Computed values

hexagonal Nb-Ni-Ga compound NbNiGa (P63/mmc) by r2SCAN -> small-sphere absorption in water over the 400–700 nm range 13 μm²/μm³, small-sphere absorption in water over the 700–1350 nm range 4.2 μm²/μm³